{"formula": "CdGaF5", "sg": "C2/c", "case": "(11-2) surface", "xc": "r2SCAN meta-GGA", "surface formation energy [J/m^2]": 0.43}
{"formula": "Hf₃TiSn₄O₁₂ (hafnium titanium tin oxide)", "sg": "Pm", "case": "(110) slab", "xc": "r2SCAN meta-GGA", "remark": "perhaps lowered by a distortion", "surface formation energy [J/m^2]": 0.88}